Calculated properties

Calculations on Li4Hf2TaV [Pmm2] (2 + 2 superlattice) with PBEsol yield an average nearest-neighbor distance around V (CN = 12) of 2.915 Å.